Calculated properties

Q: What does r2SCAN-D4//ωB97X-D3(BJ) give for gaseous Pd(hfac) (name: (hexafluoroacetylacetonato)palladium) (remark: not checked against measurements)?
A: The vertical ionization potential is 8.75 eV, the adiabatic ionization energy (AIE) is 8.40 eV, the vertical electron affinity (VEA) is 1.51 eV, the adiabatic EA is 1.70 eV and the vertical electron detachment energy of the anion is 2.60 eV.

Task: estimate the HSE06 on r2SCAN geometries result for an In atom (bonded to 5 O; 3.96 Å from the defect) at an O vacancy holding one H (charge +1; as H on metal; the missing O was bonded to 1 In, 1 Ga and 1 Zn; nearest metals Zn at 1.8 Å, Ga at 2.2 Å, In at 2.2 Å, Ga at 3.2 Å and Zn at 3.7 Å) in low-density amorphous InGaZnO4 (4.75 g/cm³) (remark: such values missed their lab check, which had only other elements; a learned potential made the glass).
Answer: C_Q(¹¹⁵In) 381 MHz

Task: estimate the r2SCAN+rVV10 result for a free-standing cubic (P-43m) ZrO2(111) slab with 5 cation layers (H2O uptake: 4 per 45 Å² per face) (remark: not checked against measurements; the film left that phase as it relaxed, and what it became depends on the search; some molecules are loosely bound and turn easily; sensitive to the arrangement of H).
Answer: mean d(M–O_3c) on the lower-E_vac face 2.08 angstrom, Bader charge averaged over O sites bound to 3 cations on the face of lower vacuum level -1.29 e, mean d(M–O_4c) on the lower-E_vac face 2.25 angstrom, Bader charge averaged over O sites bound to 4 cations on the face of lower vacuum level -1.33 e, average bond length of OH bonded to 1 cation on the surface with the lower vacuum level 2.13 angstrom and average Bader charge of OH bonded to 1 cation on the surface with the lower vacuum level -0.70 e

Q: What does r2SCAN+rVV10 give for CO2 adsorbed on bare Cu(111) (coverage 1.14 per nm², intact) (remark: this method missed its lab check)?
A: The adsorption energy (negative if bound) is -0.22 eV.

Q: What does r2SCAN-D4//ωB97X-D3(BJ) give for the gas-phase ion-pair formation e⁻ + MoCpCl(CO)2 → MoCpCl(CO)⁻ + CO⁺ + e⁻ (remark: not checked against measurements; a ground state's spin is unsure)?
A: The thermodynamic threshold energy at 0 K is 14.07 eV.

Q: What does r2SCAN-D4//ωB97X-D3(BJ) give for the gas-phase ligand exchange IrCl(CO)3 + AlH3 → IrH(CO)3 + AlH2Cl (remark: not checked against measurements)?
A: The heat of reaction ΔH at 298 K is -98.3 kJ/mol.

Task: estimate the optB86b-vdW result for a 5-layer stack of BN in Ab Bc Cb Ba Ab stacking (registry given bottom first, anions in caps) (remark: not checked against measurements).
Answer: computed band-gap energy 4.02 eV

Task: estimate the r2SCAN+rVV10 result for free-standing monolayer GaS.
Answer: computed energy band gap 2.81 eV

Q: What does LAK on r2SCAN geometries give for a Ga atom (bonded to 5 O; to 4 O without the defect; 3.88 Å from the defect) at an O vacancy holding one H (charge -1; as H on metal; the missing O was bonded to 1 In, 2 Ga and 1 Zn; nearest metals Zn at 1.5 Å, Ga at 1.8 Å, Ga at 2.1 Å, Zn at 2.6 Å and In at 3.6 Å) in amorphous In-Ga-Zn oxide (In:Ga:Zn = 2:3:1) (remark: such values missed their lab check; a learned potential made the glass; metals trap two of the electrons, and in HSE06 such forms are almost never as stable as charge +1)?
A: The ⁷¹Ga quadrupole coupling C_Q (eQV_zz/h) is -12.1 MHz.

Q: What does PBEsol (partly with r2SCAN force constants) + T-matrix and Boltzmann transport give for a Ca_{Hf} center in baddeleyite-type HfO2 (direction-averaged, defect charge -2, carrier-phonon scattering not included) (remark: the same calculation in r2SCAN missed its lab check on dopants that give free carriers; the defect's scattering is probably a little low; the host's anharmonic force constants fit less well than usual)?
A: The defect concentration for a 10% reduction in lattice thermal conductivity at 300 K is 7.9e+19 cm⁻³.

Task: estimate the RPBE//rev-vdW-DF2 result for HCOOH* dissociation to CHOH* + O* at the (321) surface of molybdenum.
Answer: barrier height from the adsorbed reactant to the transition state 0.89 eV and apparent activation barrier, referenced to the gas-phase reactant -0.18 eV

Q: What does r2SCAN+rVV10 give for orthorhombic (oIII, Pca2_1) Hf0.25Zr0.75O2 with 3.12% of its oxygen sites left vacant without charge compensation (stress-free, one Zr24Hf8O62 SQS, monodomain, 1 = long axis, 3 = polarization direction with fluorite as the nonpolar reference)?
A: The clamped-ion piezoelectric constant e33 is 0.66 C/m², the e33 − e33^(0), with e33^(0) the clamped-ion term is -2.60 C/m² and the clamped-ion C33 is 412 GPa.

Q: What does LDA give for B1-phase Al0.83Sc0.17N with Ga occupying 33.3% of cation sites (fully relaxed Al24Ga16Sc8N48 supercell, one special quasi-random structure) (remark: the same calculation in r2SCAN+rVV10 missed its lab check)?
A: The energy above the wurtzite phase is 311.2 meV per formula unit.

Task: estimate the r2SCAN-D4//ωB97X-D3(BJ) result for the loss of NH2 from GaF(NH2) to give GaF in the gas phase (remark: not checked against measurements).
Answer: 0 K bond dissociation energy 1.26 eV

Q: What does HSE06 on r2SCAN+rVV10 geometries give for a TiO2/GeO2 superlattice (rutile phase, (100) stacking) (alternating 3 and 3 cation layers, stress-free, space group P2/m) (remark: not checked against measurements)?
A: The computed band-gap energy is 3.31 eV.

Q: What does transition-state theory on r2SCAN+rVV10 give for ZrCl4 adsorbed on a-Si3N4 with 4.3 NH2/nm² and 4.3 NH/nm² (cell footprint 1.16 nm²) (remark: not checked against measurements; one patch of a glass that a learned potential made; the slab has a lower form)?
A: The Arrhenius E_des for intact molecular desorption at 250 °C is 1.96 eV, the log10 of the pre-exponential for desorption of the adsorbed molecule without reaction, in s⁻¹, at 250 °C is 17.8, the log10 of the molecular desorption rate constant in s⁻¹ at 150 °C is -5.6, the log10 of the molecular desorption rate constant in s⁻¹ at 250 °C is -1.1, the log10 of the molecular desorption rate constant in s⁻¹ at 350 °C is 1.9 and the log10 of the molecular desorption rate constant in s⁻¹ at 450 °C is 4.0.